First-principles data

Task: estimate the r2SCAN+rVV10 result for FeF$_{2}$(001) [P4$_{2}$/mnm]/Er$_{2}$O$_{2}$Se(0001) [P-3m1].
Answer: W$_{sep}$ 1.51 J m⁻², shortest interatomic distance across the interface 1.93 angstrom and interface dipole barrier 0.0318 eV

Task: estimate the HSE06 + spin-orbit coupling result for AlAs0.6875P0.3125/AlAs0.5625P0.4375 on GaAs(110).
Answer: barrier height for electrons going from the first layer to the second layer -0.0379 eV, barrier height for holes going from the first layer to the second layer 0.0442 eV, theoretical bandgap of the first layer 1.98 eV and theoretical bandgap of the second layer 1.99 eV

Q: What does r2SCAN+rVV10 with HSE06 band edges give for a film of MgIn$_{2}$S$_{4}$(100) [Fd-3m] on LaCuOS(001) [P4/nmm]?
A: The barrier height for holes going from the film to the substrate is -2.07 eV and the barrier height for electrons going from the substrate to the film is -2.20 eV.

Q: What does r2SCAN+rVV10 with HSE06 band edges give for a film of TlCl(110) [Pm-3m] on CuGaS$_{2}$(101) [I-42d], fit 2?
A: The barrier height for holes going from the film to the substrate is -1.58 eV and the barrier height for electrons going from the substrate to the film is -1.50 eV.

Task: estimate the r2SCAN+rVV10 result for Fm-3m Na2S(110) on Fm-3m CaTe(100).
Answer: W$_{sep}$ 0.704 J m⁻², shortest interatomic distance across the interface 2.87 angstrom and interface dipole barrier -0.746 eV

Task: estimate the r2SCAN meta-GGA result for cerium antimonide (Fm-3m, no. 225).
Answer: epitaxial strain on 4H-SiC(0001) at the optimal symmetry-conserving lattice match 16.2 %, minimal coincident interface area (MCIA) with 4H-SiC(0001) at 2% tolerance 74 Å², ε$_{misfit}$ on 4H-SiC(0001) (best simple match with symmetry retained) 16.2 % and lattice mismatch strain on 4H-SiC(0001) (best simple match) 16.2 %

Q: What does r2SCAN meta-GGA give for Ti$_{3}$N (R-3c, no. 167)?
A: The formation energy from the elements is -1.07 eV atom⁻¹.

Task: estimate the r2SCAN+rVV10 result for LaMg$_{2}$(100) [Fd-3m]/Cu$_{2}$WS$_{4}$(001) [I-42m].
Answer: shortest interatomic distance across the interface 2.48 angstrom